First-principles data

* GaGe8As (space group Imm2): r²SCAN bulk modulus 70 GPa
* Ag2BeSiO4 (space group Pc): r²SCAN bulk modulus 137 GPa